| Crystal | Space group | Functional | Remark | Energy of mixing from CPb3 and CSn3 in the Pmmn structure [meV/atom] |
|---|---|---|---|---|
| CSnPb2 | #31 | rev-vdW-DF2 | doubtful: it includes the strain energy of another functional's geometry | 30.24 |
| C2Sn5Pb | Pmm2 | OFR2 | doubtful: it includes the strain energy of another functional's geometry | 26.16 |